## gaseous BiMe2(iBu)
PBE0-D3(BJ) results
shortest Bi-C distance (centre to ligand): 2.250 Å
longest Bi-C distance (centre to ligand): 2.273 Å
intrinsic atomic orbital charge on the central Bi: 0.69 e
Bader charge on the central Bi: 0.93 e

## gaseous BiMe2(NiPr2)
PBE0-D3(BJ) results
shortest Bi-C distance (centre to ligand): 2.245 Å
longest Bi-C distance (centre to ligand): 2.256 Å
Bi-N distance (centre to ligand): 2.138 Å
intrinsic atomic orbital charge on the central Bi: 0.85 e
Bader charge on the central Bi: 1.15 e